Calculated properties

Task: estimate the transition-state theory on HSE06-D3(BJ)//r2SCAN+rVV10 result for the reaction O-[C2H6ClSi]* + HfCl4 → O-HfCl3* + [C2H6ClSi]Cl at a full inhibitor layer of dichlorodimethylsilane (bound by SiMe2Cl2 + H* → SiC2H6Cl* + HCl; 2.8 per nm²) on amorphous SiO2 with 4.1×10¹⁴ OH/cm² (A = 1.45 nm², P = 10 Pa) (remark: not checked against measurements; one patch of a glass that a learned potential made; the slab has a lower form; with estimated vibrations).
Answer: log10 of the net rate per site in s⁻¹ at 150 °C, ignoring competing reactions -17.4, log10 of the net rate per site in s⁻¹ at 250 °C, ignoring competing reactions -14.3 and log10 of the net rate per site in s⁻¹ at 350 °C, ignoring competing reactions -12.1

Task: estimate the transition-state theory on r2SCAN+rVV10 result for the reaction HfI4 → HfI3* + I* at a full inhibitor layer of acetic acid (bound by AcOH → C2H3O2* + ½ H2; 7.6 per nm²) on bare Ru(0001) (1.57 nm² cell, gas at 10 Pa) (remark: not checked against measurements; from a constrained structure, not a true saddle; the inhibitors move aside, over an unknown barrier; the top may be a constrained point on the way into the layer; with estimated vibrations).
Answer: log10 of the net rate per site in s⁻¹ at 150 °C, ignoring competing reactions -8.4, log10 of the net rate per site in s⁻¹ at 250 °C, ignoring competing reactions -7.0 and log10 of the net rate per site in s⁻¹ at 350 °C, ignoring competing reactions -6.0

Task: estimate the transition-state theory on optB88-vdW//r2SCAN+rVV10 result for the reaction [C2H3O2]* + Mo(PhEt)2 → [C2H3O2]Mo(PhEt)* + PhEt (Mo(PhEt)2 = bis(ethylbenzene)molybdenum) at a full inhibitor layer of acetic acid (bound by AcOH + NH2* → C2H3O2* + NH3; 4.3 per nm²), less one molecule per cell, on amorphous Si3N4 with 4.3 NH2 and 4.3 NH per nm² (1.16 nm² cell, gas at 10 Pa) (remark: not checked against measurements; from a constrained structure, not a true saddle; its edge-sharing tetrahedra may be unusually reactive; one patch of a glass that a learned potential made; the constraint may raise the top; the slab has a lower form; with estimated vibrations).
Answer: log10 of the net rate per site in s⁻¹ at 150 °C, ignoring competing reactions -10.1, log10 of the net rate per site in s⁻¹ at 250 °C, ignoring competing reactions -8.3 and log10 of the net rate per site in s⁻¹ at 350 °C, ignoring competing reactions -7.5

Task: estimate the transition-state theory on rev-vdW-DF2//r2SCAN+rVV10 result for the reaction PCl3 → PCl2(HO)* + Cl* (in which its P-Cl bond parts, with what it took from the surface in brackets) on amorphous Al2O3 with 7.2 OH per nm² (1.11 nm² cell, gas at 10 Pa) (remark: this method missed its lab check on sticking probabilities; a product has no bond to the surface, and might desorb; includes a surface proton's move; no saddle was found; one patch of a glass that a learned potential made; the product can fall back, so it assumes a further step that takes 1 s; the slab has a lower form).
Answer: log10 of the net rate per site in s⁻¹ at 150 °C, ignoring competing reactions 0.8, log10 of the net rate per site in s⁻¹ at 250 °C, ignoring competing reactions -1.8, log10 of the net rate per site in s⁻¹ at 350 °C, ignoring competing reactions -3.5 and log10 of the net rate per site in s⁻¹ at 450 °C, ignoring competing reactions -4.7

Q: What does transition-state theory on rev-vdW-DF2//r2SCAN+rVV10 give for the reaction O-H* + Hf(NEtMe)4 → O-Hf(NEtMe)3* + HNEtMe (Hf(NEtMe)4 = tetrakis(ethylmethylamido)hafnium) at a full inhibitor layer of trimethoxy(propyl)silane (bound by Si(nPr)(OMe)3 + H* → SiC5H13O2* + CH4O; 2.5 per nm²) on amorphous HfO2 with 6.7 OH per nm² (1.19 nm² cell, gas at 10 Pa) (remark: not checked against measurements; from a constrained structure, not a true saddle; one patch of a glass that a learned potential made; the final products' energy is unknown; with estimated vibrations)?
A: The log10 of the net rate per site in s⁻¹ at 150 °C, ignoring competing reactions is -48.9, the log10 of the net rate per site in s⁻¹ at 250 °C, ignoring competing reactions is -41.0 and the log10 of the net rate per site in s⁻¹ at 350 °C, ignoring competing reactions is -35.6.

Task: estimate the transition-state theory on rev-vdW-DF2//r2SCAN+rVV10 result for the reaction Mo(NtBu)2(NMe2)2 → Mo(NtBu)(NMe2)2* + NtBu* (Mo(NtBu)2(NMe2)2 = bis(tert-butylimido)bis(dimethylamido)molybdenum) at a full inhibitor layer of acetic acid (bound by AcOH → C2H3O2* + ½ H2; 7.4 per nm²) on bare W(110) surface (A = 1.48 nm², P = 10 Pa) (remark: not checked against measurements; a surface atom is drawn up, over an unknown barrier; from a constrained structure, not a true saddle; the final products' energy is unknown; with estimated vibrations).
Answer: log10 of the net rate per site in s⁻¹ at 150 °C, ignoring competing reactions -99.0, log10 of the net rate per site in s⁻¹ at 250 °C, ignoring competing reactions -81.4 and log10 of the net rate per site in s⁻¹ at 350 °C, ignoring competing reactions -69.4